[r2SCAN+rVV10] a-SiO2 (4.1 OH/nm²), band of the bend of CH bonded to two C and Hf (mixed with the C-C stretch of CH bonded to two C and Hf; the 3rd highest in wavenumber of 6 such; 2 modes per cell) at the reacting site after the step O-H* + (O)2Hf(C5H5)(NMe2)* → (O)3Hf(C5H5)* + HNMe2 (earlier: HfCp(NMe2)3 binds at O-H and loses NMe2 as HNMe2, then the grafted group loses NMe2 as HNMe2 to another O-H), supercell cross-section 1.5 nm² (remark: not checked against measurements; one small patch, and a learned potential made the glass; the product may have lower forms): infrared intensity (per cell, field normal to the surface) = 1.2 km/mol